Relaxed structures from a DFT study of Mo on Si's site at the C core of the basal 30° Shockley partial in SiC (P63mc)

They can include metastable forms and reference structures, such as a clean host or a free molecule. Learned potentials proposed many of the starting structures, and made any amorphous part.

The defect in the dipole's cell (C448MoSi447, charge +1, net moment 1 μB), relaxed in r2SCAN:
896
Lattice="19.1785 -20.1684 -0.681 18.2296 20.1684 0.7312 0 0 12.3107" pbc="T T T"
Si 20.818 -2.199 0.13
C 15.377 -0.33 0.068
Si 11.826 0.284 0.071
C 17.269 -17.957 0.195
Si 20.832 -17.331 0.201
C 20.896 -5.353 0.24
Si 19.105 -4.729 0.226
C 19.051 -2.834 0.153
C 24.432 -2.8 0.184
Si 15.484 -2.22 0.182
Si 26.208 -2.136 0.197
C 15.552 -15.434 0.287
C 20.888 -15.442 0.254
Si 19.112 -14.808 0.263
C 19.141 -12.913 0.292
C 24.5 -12.922 0.319
Si 15.584 -12.288 0.324
Si 20.924 -12.288 0.294
C 15.592 -10.403 0.323
C 20.932 -10.397 0.304
Si 17.368 -9.771 0.302
Si 22.713 -9.76 0.326
C 17.36 -7.878 0.282
C 22.706 -7.86 0.318
Si 15.581 -7.26 0.296
Si 20.918 -7.243 0.283
C 15.558 -5.373 0.266
Si 13.778 -4.753 0.306
Si 24.473 -4.695 0.278
C 13.728 -2.857 0.26
C 13.806 -12.903 0.364
C 10.258 -10.391 0.426
C 26.288 -10.4 0.388
Si 12.037 -9.775 0.374
C 12.033 -7.891 0.353
Si 10.256 -7.285 0.413
Si 26.284 -7.209 0.394
C 10.252 -5.406 0.421
C 26.28 -5.298 0.36
Si 10.234 -2.332 0.436
C 10.232 -0.503 0.421
Si 28.071 -9.763 0.455
C 28.066 -7.853 0.48
Si 8.477 -4.802 0.509
Si 29.894 -4.697 0.545
C 31.672 -5.349 0.599
C 8.48 -2.928 0.568
C 29.939 -2.801 0.605
C 3.22 -2.845 0.67
Si 4.996 -2.226 0.658
Si 31.752 -2.191 0.692
C 5.082 -0.328 0.756
C 31.879 -0.296 0.839
Si 3.321 0.313 0.781
Si 8.649 0.284 0.798
Si 35.417 0.322 0.841
Si 30.141 0.344 0.912
C 3.427 2.202 0.881
C 8.831 2.149 1.03
C 30.202 2.242 1.027
Si 7.041 2.809 0.964
Si 33.738 2.846 0.964
C 7.085 4.697 1.007
Si 5.298 5.347 0.974
Si 7.11 7.867 1.047
Si 28.48 2.971 1.143
Si 10.706 5.315 1.143
Si 32.017 5.374 1.07
C 10.692 7.222 1.134
C 28.491 4.827 1.163
Si 26.71 5.419 1.24
C 26.709 7.297 1.232
Si 12.476 7.861 1.211
Si 28.488 7.903 1.172
C 12.466 9.758 1.219
Si 24.926 10.396 1.227
C 24.928 12.279 1.222
C 24.998 2.252 1.315
C 12.5 4.689 1.264
C 23.183 4.753 1.321
Si 16.081 5.352 1.327
Si 21.406 5.372 1.341
C 16.053 7.248 1.285
C 21.384 7.264 1.309
Si 17.83 7.877 1.305
Si 23.155 7.895 1.284
C 17.818 9.766 1.294
C 23.15 9.775 1.266
Si 14.25 10.394 1.264
Si 19.597 10.398 1.293
C 14.253 12.293 1.284
C 19.603 12.292 1.301
Si 12.472 12.926 1.251
Si 17.826 12.915 1.31
Si 23.157 12.904 1.271
C 17.851 14.805 1.342
C 23.173 14.79 1.303
Si 16.079 15.439 1.341
Si 21.407 15.428 1.34
Si 25.073 0.352 1.436
C 14.343 2.191 1.421
C 19.707 2.216 1.425
Si 12.532 2.792 1.361
Si 17.921 2.838 1.423
Si 23.224 2.864 1.37
C 17.867 4.726 1.357
C 16.131 17.334 1.403
Si 17.919 17.964 1.421
C 23.342 -0.297 1.524
Si 19.806 0.32 1.528
C 18 19.859 1.5
C 18.054 -0.322 1.564
Si 14.467 0.298 1.597
C 19.93 -17.959 1.725
Si 18.164 -17.328 1.743
C 16.39 -2.846 1.721
C 21.73 -2.822 1.691
Si 18.149 -2.21 1.678
Si 23.501 -2.181 1.687
C 12.695 -0.356 1.692
C 18.215 -15.439 1.796
Si 16.445 -14.805 1.825
Si 21.788 -14.81 1.803
C 21.818 -12.914 1.832
Si 18.251 -12.289 1.836
C 18.26 -10.401 1.839
Si 20.038 -9.767 1.839
C 14.698 -7.885 1.845
C 20.03 -7.871 1.824
Si 18.248 -7.253 1.815
C 18.225 -5.365 1.776
C 23.581 -5.334 1.819
Si 16.442 -4.74 1.787
Si 21.782 -4.717 1.773
C 27.206 -2.72 1.816
Si 12.838 -2.242 1.807
C 16.471 -12.912 1.855
Si 12.924 -12.277 1.913
Si 23.604 -12.289 1.856
C 12.928 -10.398 1.905
C 23.61 -10.394 1.872
Si 14.704 -9.775 1.866
Si 25.393 -9.756 1.918
C 25.387 -7.846 1.922
Si 12.919 -7.275 1.881
Si 23.597 -7.229 1.862
C 12.903 -5.392 1.864
Si 27.19 -4.653 1.905
Si 9.365 -9.778 1.973
C 9.362 -7.9 1.958
Si 7.587 -7.286 2.024
Si 28.965 -7.221 2.037
Si 11.127 -4.787 1.957
C 11.094 -2.889 1.985
C 7.592 -5.41 2.051
C 28.975 -5.316 2.053
Si 5.832 -4.758 2.111
Si 7.641 -2.263 2.141
Si 29.051 -2.158 2.145
Si 32.58 -4.721 2.162
C 5.863 -2.861 2.175
C 32.631 -2.824 2.23
Si 2.343 -2.21 2.22
Si 34.429 -2.2 2.269
C 7.739 -0.362 2.276
C 2.419 -0.314 2.297
Si 0.662 0.319 2.32
Si 5.981 0.296 2.317
Si 27.635 0.55 2.348
C 34.519 -0.305 2.368
Si 32.76 0.33 2.404
Si 4.333 2.829 2.442
C 29.273 -0.293 2.456
C 6.112 2.183 2.462
C 32.844 2.22 2.498
C 4.39 4.718 2.495
Si 31.091 2.861 2.567
C 9.794 4.657 2.642
C 31.125 4.75 2.615
Si 8.001 5.319 2.572
C 8.008 7.227 2.592
C 27.62 2.369 2.706
Si 9.785 2.746 2.651
Si 29.37 5.417 2.694
C 29.377 7.295 2.703
Si 9.793 7.858 2.661
C 9.787 9.76 2.685
Si 11.57 10.398 2.749
Si 25.852 2.917 2.825
C 25.828 4.79 2.798
Si 13.402 5.335 2.803
Si 24.055 5.396 2.844
C 13.377 7.235 2.764
C 18.722 7.256 2.85
C 24.043 7.281 2.821
Si 15.157 7.87 2.812
Si 20.495 7.884 2.846
Si 25.818 7.901 2.777
C 15.145 9.761 2.809
C 20.486 9.77 2.83
C 25.815 9.776 2.758
Si 16.926 10.396 2.83
Si 22.262 10.4 2.81
C 11.569 12.303 2.775
C 16.931 12.292 2.844
C 22.266 12.289 2.812
Si 15.152 12.917 2.833
Si 20.493 12.913 2.841
C 11.606 2.135 2.895
C 22.357 2.23 2.928
Si 15.246 2.827 2.947
Si 20.58 2.848 2.949
C 15.194 4.716 2.867
C 20.529 4.736 2.892
Si 18.749 5.362 2.888
C 15.177 14.809 2.865
C 20.515 14.801 2.872
Si 18.746 15.435 2.89
C 18.793 17.33 2.949
C 26.053 -0.247 2.99
Si 22.447 0.335 3.043
C 17.042 2.207 2.972
C 15.416 -0.335 3.123
C 20.7 -0.311 3.086
Si 17.159 0.311 3.083
C 19.051 -2.834 3.231
Si 20.816 -2.199 3.208
C 17.269 -17.956 3.272
Si 20.829 -17.329 3.279
C 20.886 -15.44 3.332
Si 19.11 -14.807 3.341
C 15.568 -5.379 3.342
C 20.896 -5.353 3.319
Si 19.106 -4.729 3.304
C 13.755 -2.874 3.326
C 24.447 -2.787 3.26
Si 15.501 -2.224 3.251
Si 26.236 -2.117 3.28
Si 11.793 0.248 3.274
C 15.553 -15.434 3.364
C 13.807 -12.904 3.441
C 19.14 -12.913 3.37
C 24.499 -12.921 3.396
Si 15.585 -12.289 3.401
Si 20.924 -12.287 3.372
C 15.594 -10.405 3.399
C 20.932 -10.397 3.382
Si 17.37 -9.773 3.379
Si 22.713 -9.761 3.404
C 12.034 -7.898 3.431
C 17.364 -7.881 3.359
C 22.705 -7.862 3.397
Si 15.586 -7.265 3.374
Si 20.918 -7.244 3.362
C 26.282 -5.298 3.436
Si 13.791 -4.766 3.379
Si 24.479 -4.689 3.355
C 10.256 -10.392 3.504
C 26.288 -10.401 3.466
Si 12.038 -9.78 3.451
Si 28.07 -9.763 3.533
Si 10.252 -7.301 3.487
Si 26.285 -7.209 3.471
C 10.246 -5.432 3.495
C 28.067 -7.853 3.557
Si 8.476 -4.803 3.586
Si 29.893 -4.698 3.628
C 8.473 -2.925 3.65
Si 10.233 -2.333 3.598
C 31.672 -5.349 3.677
C 3.211 -2.847 3.744
C 29.935 -2.802 3.695
Si 4.984 -2.224 3.73
Si 31.747 -2.186 3.777
C 5.052 -0.328 3.816
Si 3.307 0.314 3.849
C 31.86 -0.293 3.935
Si 8.584 0.263 3.867
Si 35.418 0.322 3.918
Si 30.101 0.352 4.007
C 3.421 2.204 3.959
Si 7.031 2.808 4.038
Si 33.738 2.847 4.041
C 10.215 -0.516 4.145
C 8.81 2.139 4.107
C 30.205 2.24 4.111
C 7.081 4.697 4.086
Si 5.297 5.348 4.05
Si 32.018 5.374 4.147
Si 7.11 7.866 4.125
Si 28.474 2.927 4.229
C 28.486 4.802 4.245
Si 10.705 5.305 4.208
C 10.693 7.216 4.208
Si 28.487 7.903 4.25
C 12.506 4.691 4.331
Si 26.712 5.413 4.319
C 26.709 7.293 4.309
Si 12.476 7.859 4.287
C 12.465 9.757 4.296
C 23.149 9.774 4.343
Si 14.25 10.393 4.341
Si 24.925 10.394 4.305
C 24.926 12.275 4.3
Si 12.472 12.926 4.328
Si 23.156 12.903 4.347
C 24.998 2.261 4.389
Si 12.545 2.799 4.42
Si 23.225 2.865 4.446
C 17.868 4.726 4.435
C 23.182 4.753 4.398
Si 16.082 5.352 4.404
Si 21.406 5.372 4.419
C 16.054 7.248 4.362
C 21.384 7.264 4.387
Si 17.83 7.877 4.382
Si 23.154 7.894 4.361
C 17.818 9.766 4.371
Si 19.597 10.398 4.371
C 14.253 12.293 4.362
C 19.602 12.291 4.379
Si 17.826 12.915 4.388
C 17.851 14.805 4.42
C 23.169 14.788 4.377
Si 16.079 15.439 4.419
Si 21.404 15.428 4.416
Si 25.112 0.37 4.497
C 14.362 2.192 4.489
C 19.708 2.216 4.504
Si 17.923 2.837 4.501
C 16.13 17.334 4.48
Si 17.917 17.964 4.498
C 18.053 -0.32 4.646
C 23.362 -0.289 4.585
Si 14.546 0.296 4.647
Si 19.805 0.32 4.609
C 17.999 19.859 4.577
C 12.852 -0.371 4.725
C 19.929 -17.959 4.804
Si 18.163 -17.328 4.821
C 16.392 -2.846 4.801
C 21.733 -2.82 4.767
Si 18.151 -2.21 4.758
Si 23.505 -2.173 4.76
C 18.215 -15.439 4.875
Si 16.444 -14.805 4.904
Si 21.786 -14.809 4.881
C 16.47 -12.912 4.933
C 21.817 -12.913 4.91
Si 18.251 -12.289 4.914
Si 23.605 -12.291 4.933
C 18.26 -10.402 4.918
Si 14.709 -9.781 4.944
Si 20.038 -9.767 4.917
C 14.708 -7.897 4.922
C 20.031 -7.872 4.902
Si 18.248 -7.254 4.893
Si 23.597 -7.229 4.938
C 12.931 -5.426 4.938
C 18.226 -5.365 4.855
C 23.582 -5.334 4.894
Si 16.443 -4.741 4.865
Si 21.784 -4.716 4.85
C 27.197 -2.73 4.898
Si 12.881 -2.268 4.868
Si 12.925 -12.277 4.991
C 12.93 -10.399 4.983
C 23.61 -10.395 4.95
Si 25.393 -9.757 4.995
C 9.362 -7.901 5.039
C 25.388 -7.846 5
Si 12.933 -7.294 4.957
Si 11.158 -4.851 5.013
Si 27.188 -4.656 4.983
C 11.173 -3.019 5.014
Si 9.364 -9.78 5.052
Si 7.586 -7.289 5.1
Si 28.965 -7.222 5.115
C 7.586 -5.414 5.124
C 28.973 -5.32 5.132
Si 5.824 -4.764 5.185
Si 32.582 -4.722 5.239
C 5.838 -2.874 5.247
Si 7.598 -2.263 5.197
Si 29.022 -2.147 5.224
C 32.636 -2.827 5.306
Si 2.341 -2.211 5.298
Si 34.431 -2.2 5.346
C 7.602 -0.365 5.3
C 2.417 -0.314 5.377
C 34.527 -0.306 5.444
Si 0.66 0.319 5.399
Si 5.914 0.301 5.379
C 29.161 -0.262 5.517
Si 32.772 0.331 5.474
C 6.099 2.185 5.54
Si 4.327 2.834 5.519
C 32.848 2.221 5.575
Si 31.096 2.863 5.642
C 4.388 4.721 5.573
Si 8.004 5.314 5.644
Si 9.808 2.741 5.699
C 9.8 4.652 5.714
C 31.127 4.752 5.692
C 8.01 7.223 5.669
Si 9.794 7.856 5.736
C 27.591 2.372 5.779
Si 29.371 5.419 5.764
C 13.377 7.235 5.84
C 29.377 7.296 5.778
C 9.787 9.759 5.761
C 25.815 9.775 5.836
Si 11.57 10.397 5.826
C 10.251 -0.525 5.899
Si 25.837 2.928 5.9
C 15.195 4.716 5.945
C 25.822 4.797 5.877
Si 13.403 5.336 5.877
Si 24.051 5.399 5.922
C 18.722 7.255 5.928
C 24.041 7.282 5.898
Si 15.157 7.87 5.889
Si 20.495 7.883 5.924
Si 25.817 7.9 5.854
C 15.145 9.761 5.886
C 20.486 9.769 5.908
Si 16.926 10.395 5.908
Si 22.261 10.399 5.887
C 11.569 12.302 5.852
C 16.932 12.292 5.922
C 22.266 12.288 5.889
Si 15.153 12.916 5.911
Si 20.493 12.912 5.918
C 15.178 14.808 5.942
C 20.514 14.8 5.95
C 25.947 -0.284 6.046
C 11.646 2.155 5.951
C 22.361 2.23 6.006
Si 15.25 2.828 6.021
Si 20.581 2.847 6.028
C 20.529 4.735 5.97
Si 18.749 5.361 5.966
Si 18.745 15.435 5.968
C 18.791 17.33 6.027
Si 22.458 0.335 6.113
Si 27.589 0.554 6.142
C 17.044 2.207 6.051
C 15.42 -0.332 6.217
C 20.708 -0.311 6.164
Si 11.885 0.264 6.17
Si 17.162 0.312 6.173
C 19.052 -2.833 6.311
C 24.431 -2.8 6.339
Si 15.504 -2.222 6.335
Si 20.819 -2.199 6.286
C 17.268 -17.956 6.352
Si 20.828 -17.329 6.357
C 15.552 -15.434 6.443
C 20.886 -15.441 6.409
Si 19.111 -14.807 6.419
C 19.141 -12.913 6.448
Si 20.924 -12.288 6.45
C 17.364 -7.88 6.438
Si 20.919 -7.243 6.439
C 15.568 -5.379 6.421
C 20.897 -5.353 6.397
Si 19.107 -4.729 6.382
Si 24.473 -4.695 6.434
C 13.756 -2.871 6.412
Si 26.208 -2.136 6.352
C 13.806 -12.904 6.52
C 24.503 -12.927 6.474
Si 15.585 -12.289 6.481
C 15.593 -10.405 6.48
C 20.932 -10.398 6.46
C 26.288 -10.402 6.544
Si 12.038 -9.78 6.53
Si 17.37 -9.773 6.458
Si 22.713 -9.761 6.482
C 12.035 -7.898 6.509
C 22.706 -7.861 6.474
Si 15.586 -7.265 6.451
Si 26.284 -7.209 6.55
C 26.28 -5.298 6.515
Si 13.791 -4.765 6.457
Si 10.258 -2.337 6.479
C 10.257 -10.393 6.583
Si 28.071 -9.764 6.61
C 28.066 -7.854 6.635
Si 10.254 -7.3 6.568
C 10.25 -5.431 6.568
Si 8.482 -4.805 6.644
Si 29.894 -4.697 6.701
C 8.493 -2.926 6.679
Si 8.668 0.231 6.726
C 31.673 -5.349 6.754
C 3.208 -2.849 6.823
C 29.939 -2.8 6.761
Si 4.979 -2.23 6.804
Si 31.752 -2.191 6.848
C 5.039 -0.332 6.901
Si 3.3 0.314 6.934
C 31.879 -0.296 6.995
Si 35.417 0.322 6.999
C 3.421 2.203 7.038
Si 30.141 0.344 7.067
Si 7.051 2.786 7.102
Si 33.737 2.846 7.12
Si 5.303 5.34 7.125
C 8.856 2.099 7.167
C 30.202 2.242 7.182
C 7.094 4.681 7.16
Si 32.017 5.374 7.226
Si 7.112 7.864 7.2
Si 28.48 2.971 7.298
C 28.491 4.827 7.319
Si 10.709 5.31 7.278
C 10.693 7.218 7.284
Si 28.488 7.901 7.328
C 12.507 4.696 7.409
Si 26.71 5.419 7.396
C 16.053 7.248 7.44
C 26.708 7.296 7.387
Si 12.477 7.86 7.364
Si 23.154 7.894 7.44
C 12.466 9.757 7.374
C 17.818 9.766 7.449
C 23.149 9.774 7.422
Si 14.25 10.393 7.419
Si 19.597 10.398 7.449
Si 24.926 10.394 7.383
C 14.253 12.293 7.44
C 24.927 12.276 7.379
Si 12.472 12.926 7.406
Si 23.155 12.901 7.425
C 24.998 2.252 7.471
Si 12.553 2.807 7.486
Si 23.224 2.864 7.527
C 17.867 4.726 7.513
C 23.182 4.752 7.477
Si 16.081 5.352 7.482
Si 21.405 5.372 7.498
C 21.384 7.264 7.465
Si 17.83 7.877 7.46
C 19.602 12.292 7.457
Si 17.826 12.915 7.466
C 17.851 14.805 7.498
C 23.168 14.784 7.455
Si 16.079 15.439 7.497
Si 21.403 15.426 7.494
Si 25.073 0.352 7.592
C 14.358 2.194 7.566
C 19.707 2.216 7.582
Si 17.922 2.838 7.58
C 16.13 17.334 7.559
Si 17.917 17.963 7.578
C 18.056 -0.32 7.728
C 23.342 -0.297 7.681
Si 14.497 0.301 7.718
Si 19.807 0.321 7.689
C 17.999 19.859 7.659
C 21.729 -2.822 7.848
Si 18.151 -2.209 7.838
Si 23.501 -2.181 7.844
C 12.738 -0.354 7.773
C 19.931 -17.959 7.883
Si 18.164 -17.328 7.899
C 18.225 -5.364 7.933
Si 16.442 -4.739 7.944
Si 21.782 -4.717 7.93
C 16.391 -2.844 7.883
Si 12.849 -2.244 7.935
C 18.215 -15.439 7.952
Si 16.445 -14.805 7.982
Si 21.79 -14.813 7.957
C 16.471 -12.912 8.012
C 21.82 -12.916 7.987
Si 18.251 -12.289 7.992
Si 23.606 -12.292 8.009
C 18.26 -10.401 7.996
C 23.61 -10.396 8.027
Si 14.704 -9.774 8.021
Si 20.038 -9.767 7.995
C 14.698 -7.884 8
C 20.03 -7.871 7.98
Si 12.92 -7.275 8.034
Si 18.248 -7.253 7.971
Si 23.597 -7.229 8.018
C 12.905 -5.391 8.014
C 23.581 -5.334 7.975
C 27.206 -2.721 7.972
Si 12.924 -12.276 8.07
C 12.928 -10.398 8.062
Si 9.365 -9.777 8.131
Si 25.393 -9.757 8.072
C 9.363 -7.898 8.118
C 25.387 -7.847 8.078
Si 11.13 -4.788 8.077
Si 27.19 -4.653 8.06
C 11.098 -2.883 8.061
Si 7.588 -7.284 8.177
Si 28.965 -7.221 8.192
C 7.594 -5.404 8.198
C 28.975 -5.317 8.208
Si 7.631 -2.304 8.232
C 7.705 -0.425 8.241
Si 5.827 -4.766 8.259
Si 32.58 -4.721 8.318
C 5.855 -2.874 8.315
Si 29.051 -2.158 8.301
C 32.631 -2.824 8.386
Si 2.344 -2.211 8.377
Si 34.429 -2.2 8.425
Si 5.968 0.285 8.424
C 2.421 -0.315 8.462
C 34.519 -0.306 8.525
Si 0.663 0.319 8.48
Si 27.635 0.55 8.503
C 29.273 -0.293 8.611
Si 32.76 0.33 8.56
C 6.127 2.171 8.612
Si 4.335 2.824 8.594
C 4.396 4.713 8.649
C 32.844 2.22 8.654
Si 31.091 2.861 8.723
Si 8.005 5.316 8.717
C 8.01 7.223 8.746
Si 9.833 2.755 8.759
C 9.801 4.658 8.786
C 31.125 4.75 8.771
Si 9.795 7.856 8.813
C 9.788 9.758 8.839
C 27.62 2.369 8.861
Si 29.37 5.417 8.85
C 13.376 7.236 8.919
C 29.377 7.295 8.859
Si 25.818 7.901 8.932
C 25.816 9.776 8.914
Si 11.57 10.396 8.904
C 11.569 12.302 8.93
C 11.65 2.166 9.029
Si 25.852 2.917 8.98
C 15.192 4.716 9.023
C 20.528 4.736 9.048
C 25.828 4.791 8.953
Si 13.401 5.337 8.957
Si 18.747 5.361 9.045
Si 24.055 5.396 9
C 18.721 7.255 9.006
C 24.043 7.281 8.976
Si 15.157 7.87 8.968
Si 20.494 7.883 9.002
C 15.144 9.761 8.964
C 20.486 9.77 8.986
Si 16.926 10.395 8.986
Si 22.261 10.399 8.966
C 16.931 12.292 9
C 22.266 12.288 8.968
Si 15.152 12.917 8.988
Si 20.493 12.912 8.997
C 15.177 14.809 9.02
C 20.515 14.8 9.029
Si 18.746 15.435 9.047
C 26.054 -0.247 9.145
C 17.038 2.207 9.129
C 22.356 2.23 9.085
Si 15.245 2.827 9.101
Si 20.578 2.848 9.107
C 18.794 17.33 9.106
C 20.699 -0.311 9.246
Si 17.146 0.312 9.244
Si 22.446 0.335 9.2
C 15.389 -0.33 9.285
Si 11.891 0.299 9.291
C 17.269 -17.957 9.428
Si 20.833 -17.333 9.433
C 19.049 -2.833 9.391
C 24.448 -2.787 9.416
Si 15.488 -2.22 9.409
Si 20.815 -2.199 9.366
Si 26.236 -2.117 9.436
C 15.553 -15.434 9.52
C 20.889 -15.443 9.487
Si 19.112 -14.809 9.496
C 19.142 -12.914 9.526
Si 20.925 -12.289 9.527
C 20.932 -10.398 9.537
Si 17.369 -9.771 9.535
C 17.361 -7.878 9.515
Si 15.582 -7.26 9.529
Si 20.918 -7.243 9.518
C 15.559 -5.373 9.498
C 20.895 -5.353 9.475
Si 13.78 -4.754 9.534
Si 19.105 -4.728 9.461
Si 24.479 -4.689 9.511
C 13.731 -2.858 9.482
C 13.807 -12.903 9.598
C 24.502 -12.924 9.552
Si 15.585 -12.288 9.558
C 15.592 -10.402 9.556
C 26.288 -10.402 9.621
Si 12.037 -9.774 9.607
Si 22.713 -9.762 9.559
C 12.033 -7.889 9.586
C 22.705 -7.862 9.552
Si 10.254 -7.285 9.641
Si 26.285 -7.209 9.626
C 10.25 -5.402 9.642
C 26.282 -5.298 9.591
C 10.272 -0.501 9.601
C 10.257 -10.389 9.661
Si 28.071 -9.764 9.687
C 28.067 -7.854 9.712
Si 8.473 -4.798 9.732
Si 10.237 -2.358 9.651
C 31.672 -5.349 9.833
Si 29.893 -4.698 9.783
C 8.469 -2.904 9.781
C 3.223 -2.845 9.9
C 29.935 -2.802 9.851
Si 5.001 -2.23 9.881
Si 31.747 -2.186 9.932
Mo 8.652 0.262 9.921
C 5.096 -0.331 9.971
Si 3.327 0.31 10.007
C 31.859 -0.293 10.091
Si 35.419 0.322 10.075
C 3.431 2.2 10.114
Si 30.101 0.353 10.162
Si 7.02 2.815 10.187
Si 33.738 2.846 10.196
C 7.092 4.696 10.238
Si 5.297 5.346 10.204
C 8.879 2.216 10.28
C 30.205 2.241 10.266
Si 32.018 5.374 10.303
Si 7.112 7.866 10.279
Si 28.474 2.927 10.385
C 28.486 4.803 10.4
Si 10.707 5.31 10.366
C 10.691 7.218 10.362
Si 12.476 7.859 10.443
Si 28.488 7.905 10.406
C 24.998 2.261 10.545
C 12.505 4.698 10.49
Si 26.713 5.414 10.474
C 16.052 7.247 10.518
C 21.384 7.265 10.542
C 26.71 7.294 10.465
Si 17.829 7.877 10.538
Si 23.154 7.895 10.517
C 12.465 9.757 10.452
C 17.818 9.766 10.527
C 23.15 9.776 10.499
Si 14.25 10.393 10.497
Si 19.597 10.398 10.527
Si 24.926 10.396 10.46
C 14.253 12.293 10.517
C 19.603 12.292 10.535
C 24.929 12.28 10.455
Si 12.472 12.925 10.484
Si 17.826 12.915 10.544
Si 23.157 12.903 10.503
C 23.173 14.788 10.534
C 14.352 2.195 10.648
Si 12.547 2.812 10.582
Si 23.225 2.865 10.601
C 17.865 4.726 10.591
C 23.182 4.754 10.554
Si 16.079 5.351 10.562
Si 21.406 5.373 10.574
C 17.852 14.805 10.576
Si 16.079 15.439 10.575
Si 21.407 15.428 10.571
C 16.132 17.334 10.636
C 23.363 -0.289 10.741
Si 25.113 0.37 10.652
C 19.703 2.215 10.66
Si 17.917 2.836 10.659
Si 17.919 17.963 10.655
C 18.001 19.859 10.736
C 18.039 -0.32 10.805
Si 14.497 0.302 10.812
Si 19.797 0.32 10.766
C 21.734 -2.82 10.922
Si 18.142 -2.209 10.915
Si 23.506 -2.174 10.915
C 12.756 -0.349 10.879
C 19.933 -17.96 10.959
Si 18.165 -17.329 10.976
C 18.216 -15.44 11.029
Si 21.788 -14.811 11.036
Si 18.245 -7.252 11.048
C 18.22 -5.363 11.011
C 23.582 -5.334 11.049
Si 16.436 -4.737 11.022
Si 21.784 -4.716 11.006
C 16.379 -2.841 10.959
Si 12.848 -2.243 11.025
Si 16.445 -14.805 11.059
C 16.471 -12.912 11.089
C 21.819 -12.914 11.065
Si 12.924 -12.275 11.146
Si 18.251 -12.289 11.069
Si 23.605 -12.29 11.089
C 12.928 -10.395 11.138
C 18.259 -10.401 11.073
C 23.61 -10.395 11.105
Si 14.705 -9.774 11.099
Si 20.038 -9.767 11.072
Si 25.393 -9.756 11.15
C 14.699 -7.885 11.077
C 20.029 -7.871 11.058
Si 12.923 -7.276 11.114
Si 23.597 -7.229 11.093
C 12.91 -5.396 11.095
Si 27.188 -4.656 11.138
C 27.197 -2.731 11.053
Si 9.366 -9.772 11.207
C 9.366 -7.888 11.194
C 25.388 -7.846 11.155
Si 11.137 -4.8 11.173
C 11.114 -2.923 11.176
Si 7.588 -7.282 11.256
Si 28.965 -7.222 11.27
C 7.593 -5.403 11.281
C 28.973 -5.32 11.287
Si 5.828 -4.763 11.342
Si 32.582 -4.722 11.394
C 5.855 -2.868 11.405
Si 7.627 -2.295 11.379
Si 29.022 -2.147 11.38
C 32.636 -2.827 11.461
Si 2.351 -2.211 11.454
Si 34.431 -2.2 11.501
C 7.693 -0.404 11.549
C 2.435 -0.314 11.534
Si 5.954 0.302 11.544
C 34.526 -0.306 11.599
Si 0.67 0.318 11.555
Si 32.772 0.331 11.629
C 29.161 -0.262 11.672
C 6.118 2.183 11.693
C 32.848 2.221 11.731
Si 4.332 2.831 11.675
C 4.393 4.718 11.728
Si 31.095 2.863 11.797
C 31.127 4.752 11.847
Si 8.004 5.322 11.808
C 8.008 7.227 11.824
C 27.591 2.372 11.934
Si 9.825 2.78 11.907
C 9.802 4.674 11.881
Si 29.372 5.42 11.919
C 29.378 7.297 11.933
Si 9.794 7.857 11.893
C 9.788 9.759 11.917
C 25.822 4.798 12.033
Si 13.398 5.334 12.041
C 13.375 7.234 11.999
Si 15.156 7.869 12.046
Si 25.819 7.902 12.009
C 15.144 9.761 12.042
C 25.817 9.779 11.991
Si 11.57 10.397 11.982
Si 22.262 10.4 12.043
C 11.569 12.302 12.008
C 22.267 12.29 12.046
C 11.633 2.167 12.114
Si 25.837 2.928 12.055
C 15.19 4.715 12.103
C 20.529 4.736 12.125
Si 18.748 5.361 12.122
Si 24.052 5.4 12.077
C 18.722 7.255 12.083
C 24.043 7.284 12.054
Si 20.495 7.884 12.079
C 20.486 9.77 12.064
Si 16.926 10.395 12.064
C 16.931 12.291 12.077
Si 15.152 12.916 12.066
Si 20.494 12.913 12.074
C 15.178 14.808 12.098
C 20.517 14.802 12.106
Si 18.748 15.436 12.124
C 25.947 -0.285 12.201
C 17.034 2.206 12.209
C 22.36 2.23 12.161
Si 15.239 2.826 12.185
Si 20.58 2.847 12.183
C 18.797 17.331 12.183
C 20.707 -0.312 12.317
Si 17.139 0.312 12.33
Si 22.458 0.335 12.267
Si 27.589 0.554 12.297
